First-principles data

formula	space group	system	experimental value	theory	result
tetragonal Bi2 Cs2 Li1 Y1	P4₂/nmc, no. 137	-	-	r2SCAN+rVV10	calculated density 5.43 g/cm3; signed distance to the hull of all other phases (positive above) -29 meV per atom; cohesive energy 2.90 eV atom⁻¹
orthorhombic tellurium(IV) oxide (TeO₂)	P2₁2₁2₁, no. 19	-	TeO2 (paratellurite, P41212): density 6 g/cm³ (293 K)	r2SCAN+D4	calculated density 5.75 g/cm3; signed distance to the hull of all other phases (positive above) -60 meV per atom
MnS2	R-3m	-	MnS2 (pyrite, Pa-3): density 3.4816 g/cm³ (301 K, X-ray diffraction)	r2SCAN+rVV10	calculated density 3.28 g/cm3; cohesive energy 3.98 eV atom⁻¹
BaCaSn	P63/mmc	-	-	r²SCAN	calculated density 4.40 g/cm3; signed distance to the hull of all other phases (positive above) 94 meV per atom; cohesive energy 3.19 eV atom⁻¹; DOS(EF) 0.08 per eV per atom
orthorhombic Ni3 Sn2	Pnma, no. 62	-	-	r²SCAN	calculated density 9.25 g/cm3; signed distance to the hull of all other phases (positive above) -28 meV per atom; cohesive energy 4.31 eV atom⁻¹; DOS(EF) 0.58 per eV per atom
hexagonal Co5 Ga6 Sr1	P6/mmm, no. 191	-	-	r²SCAN	calculated density 7.14 g/cm3; signed distance to the hull of all other phases (positive above) 210 meV per atom; cohesive energy 3.61 eV atom⁻¹; DOS(EF) 0.39 per eV per atom
orthorhombic Ba3 Co3 O8	Amm2, no. 38	-	-	r2SCAN+U	calculated density 5.96 g/cm3
SrN	P-62m	-	-	r²SCAN	calculated density 4.84 g/cm3; signed distance to the hull of all other phases (positive above) 221 meV per atom; cohesive energy 3.75 eV atom⁻¹
HSBr	P21	-	-	rev-vdW-DF2	calculated density 3.01 g/cm3; signed distance to the hull of all other phases (positive above) 95 meV per atom
TlOs3O9	P6mm	-	-	r²SCAN	calculated density 8.90 g/cm3; signed distance to the hull of all other phases (positive above) -4 meV per atom; cohesive energy 5.11 eV atom⁻¹; DOS(EF) 0.38 per eV per atom
orthorhombic In2 Pt1 Zn1	Cmcm, no. 63	-	-	r²SCAN	calculated density 10.24 g/cm3; signed distance to the hull of all other phases (positive above) 130 meV per atom; cohesive energy 3.32 eV atom⁻¹; DOS(EF) 0.30 per eV per atom
tetragonal Bi2 Cl1 Nd1 O4	P4/mmm, no. 123	-	-	GGA-PBE	calculated density 7.60 g/cm3; signed distance to the hull of all other phases (positive above) -72 meV per atom
orthorhombic Fe1 Mn2 Pt1	Immm, no. 71	-	-	r²SCAN	calculated density 10.88 g/cm3; cohesive energy 4.52 eV atom⁻¹; DOS(EF) 0.697 per eV per atom
hexagonal Hg1 S6 Ta3	P6̄2m, no. 189	no spin	-	r²SCAN	calculated density 6.88 g/cm3; cohesive energy 5.27 eV atom⁻¹; DOS(EF) 0.33 per eV per atom
tetragonal Co1 La1 Mn1 Si2	P4/nmm, no. 129	-	-	r²SCAN	calculated density 5.92 g/cm3; cohesive energy 4.89 eV atom⁻¹; DOS(EF) 0.525 per eV per atom
trigonal I3 Na1 Sr1	P3m1, no. 156	no spin	-	r2SCAN+rVV10	calculated density 3.90 g/cm3; cohesive energy 3.15 eV atom⁻¹
tetragonal Ba3 Mo1 O9 Tc2	P4/mmm, no. 123	-	-	r2SCAN+U	calculated density 7.06 g/cm3; signed distance to the hull of all other phases (positive above) 8 meV per atom
brannerite-type magnesium metavanadate	-	-	-	r²SCAN	calculated density 3.65 g/cm3; signed distance to the hull of all other phases (positive above) -4 meV per atom; cohesive energy 5.78 eV atom⁻¹
trigonal F6 Na1 V2	P312, no. 149	-	-	PBE+U	calculated density 3.16 g/cm3
triclinic Cr2 Fe4 O11 Sr2	P1, no. 1	-	-	r2SCAN+U	calculated density 4.45 g/cm3; signed distance to the hull of all other phases (positive above) 19 meV per atom
B6S	R-3m	-	-	r²SCAN	calculated density 2.59 g/cm3; signed distance to the hull of all other phases (positive above) 35 meV per atom; cohesive energy 5.98 eV atom⁻¹
tetragonal K4 O3	P4/mbm, no. 127	-	-	GGA-PBE	calculated density 2.28 g/cm3; signed distance to the hull of all other phases (positive above) 22 meV per atom; cohesive energy 2.85 eV atom⁻¹
hexagonal tungsten(IV) telluride (WTe₂)	P6₃mc, no. 186	-	WTe2 (orthorhombic, Pmn21): density 9.43 g/cm³ (298 K)	r2SCAN+D4	calculated density 8.91 g/cm3; signed distance to the hull of all other phases (positive above) 47 meV per atom
SrHfO3	Im-3	-	SrHfO3 (orthorhombic perovskite, Pnma): density 7.6 g/cm³	r²SCAN	calculated density 7.58 g/cm3; signed distance to the hull of all other phases (positive above) 14 meV per atom; cohesive energy 6.97 eV atom⁻¹